Computed values

formula, symmetry, system, observed, method, remark, result
CoSnO3, R-3, -2% uniaxial strain along [0001], -, DFT-HSE06, -, magnetic moment per atom 0.6 μB/atom
CuPd₂CaSrGe₃, "P1, triclinic", uniaxial [001] strain of +1%, -, DFT-r2SCAN, -, V/N 20 Å3/atom
Sn₂SSe₃, "Cm, monoclinic", -, -, rVV10, -, calculated lowest direct bandgap 1.194 eV
C₃H₃ClN₂O₃, "P2₁/m, monoclinic", -, -, r2SCAN+rVV10, doubtful, harmonic mean of the directional hole effective masses 3.348 mₑ
BiAg₂TlCl₆, "R3̄, rhombohedral", -, -, DFT-r2SCAN, doubtful, harmonic mean of the directional hole effective masses 4.188 mₑ
Zr₂HfS₆, "P3̄1m, trigonal", in the unit cell of HfTi₂S₆, -, DFT (LDA), -, calculated lowest direct bandgap 1.119 eV
YBaSe₂F, "P4/mmm, tetragonal", -, -, DFT-HSE06, -, calculated lowest direct bandgap 2.695 eV; GH 33.23 GPa; Hill-averaged Young's modulus 83.88 GPa; C11 123.4 GPa; C12 31.31 GPa; C13 16.75 GPa
Mg₅Sc, "Cm, monoclinic", at a pressure of 1 GPa, -, DFT-HSE06, -, calculated energy band gap 0.0 eV
GaNb₄C₂, "R3̄m, rhombohedral", uniaxial [112̄0] strain of +1%, -, DFT-r2SCAN, -, density of states within about 0.2 eV of the Fermi energy 0.401 states/eV per atom; E_strain 1.201 meV per atom; uniaxial normal stress (compression negative) 2.709 GPa
Ni₅Ru₃, "Cmmm, orthorhombic", in the unit cell of Fe₃Ni₅, -, PBEsol+DMFT, -, highest long-lived on-site d-electron moment in the paramagnetic (PM) phase 0.222 Bohr magnetons; maximum instantaneous local moment of a d shell 1.547 Bohr magnetons; mass enhancement m*/m 1.443
V₂CO, "P6₃/mmc, hexagonal", strained +1.2% in shear between [0001] and [11̄00], -, PBEsol+DMFT, -, highest long-lived on-site d-electron moment in the paramagnetic (PM) phase 0.196 Bohr magnetons; maximum instantaneous local moment of a d shell 1.767 Bohr magnetons; mass enhancement m*/m 1.335
CrAgP₂S₆, "P2/c, monoclinic", uniaxial [001] strain of -1.2%, -, DFT-HSE06, not the ground state, magnetic moment per atom 0.3 μB/atom
Pd4In3Sn3, P2/m, -, -, DFT-PBEsol, -, density of states within about 0.4 eV of the Fermi energy 0.381 states/eV per atom; energy difference ΔE with respect to the P2/c ordered configuration -2.189 meV per atom
CsZnP, P-6m2, -1.6% uniaxial strain along [1-100], -, DFT-PBEsol, -, harmonic mean of the directional hole effective masses 0.256 mₑ; E_strain 2.076 meV per atom; uniaxial normal stress (compression negative) -1.463 GPa
HgInPd₁₀Se₂, "I4/mmm, tetragonal", (001) plane strained biaxially by -2%, -, PET-MAD-S 1.6 (machine-learned potential), -, E_strain 6.342 meV per atom; mean in-plane stress (negative in compression) -3.200 GPa
TaSc₄P₅, "Immm, orthorhombic", -, -, DFT-PBEsol, -, V/N 17 Å3/atom
Bi₄Pb₄Sr₃BaS₂, "Amm2, orthorhombic", in the unit cell of BaSr₃Ca₄Bi₄S₂, -, DFT-HSE06, -, calculated lowest direct bandgap 0.192 eV
Sr₂As₂O₂Se₃, "C2/m, monoclinic", -, -, DFT-HSE06, -, calculated lowest direct bandgap 1.597 eV
CaSc2Zn6, P6/mmm, -, -, DFT-r2SCAN, -, V/N 18 Å3/atom
InCu₂Ca, "R3̄m, rhombohedral", -, -, DFT-r2SCAN, -, V/N 21 Å3/atom
Cu₃TaZr₂, "P4/mmm, tetragonal", -, -, DFT-r2SCAN, -, density 9.352 g/cm^3; average nearest-neighbor distance 2.740 angstrom
HgKPS₄, "I4̄, tetragonal", -, -, DFT-HSE06, -, density 3.114 g/cm^3; average nearest-neighbor distance 2.265 angstrom; unit cell dimension a 6.843 angstrom; length of lattice vector c 9.085 angstrom; avg. NN distance at the K site (4 neighbors) 3.058 angstrom
B2 GaCo, "Pm3̄m, cubic", at a pressure of 5 GPa, -, DFT (LDA), -, density of states within about 0.2 eV of the Fermi energy 0.684 states/eV per atom; Fermi-surface average of vF 2.749 10⁵ m/s
In₂ZnLi, "R3̄m, rhombohedral", -, -, DFT (LDA), doubtful, Fermi-surface average of vF 8.613 10⁵ m/s
LuLaSi₂, "Amm2, orthorhombic", -, -, r2SCAN+D3(BJ), -, density of states within about 0.2 eV of the Fermi energy 0.620 states/eV per atom; Fermi-surface average of vF 3.479 10⁵ m/s
Ni₅PdTe₆Se₂, "R3m, rhombohedral", at a pressure of 0.5 GPa, -, DFT-r2SCAN, -, dilatation ΔV/V -0.566 %
AgCo, "R3̄m, rhombohedral", (0001)-layered antiferromagnetic order, -, DFT (LDA), -, magnetic moment per atom 0.0 μB/atom
PdB, "I4₁/amd, tetragonal", -, -, DFT-r2SCAN, -, ΔHf 0.0 eV per atom
Cd₂BeTe₃, "Cmc2₁, orthorhombic", -, -, DFT-HSE06, -, calculated lowest direct bandgap 2.254 eV; median energy of optical excitations 5.167 eV
δ-WN, P-6m2, -, "formation enthalpy -24.5 kJ/mol (δ, WC-type, 298 K)", RPA@r2SCAN, -, ΔHf -0.1 eV per atom
rocksaline WMgN₂, -, (0001) plane strained biaxially by -1%, -, DFT (LDA), -, CBM effective mass 0.59 mₑ
Cd₈IrCu₃, "Pm3̄m, cubic", -, -, optB88-vdW, -, K0 79 GPa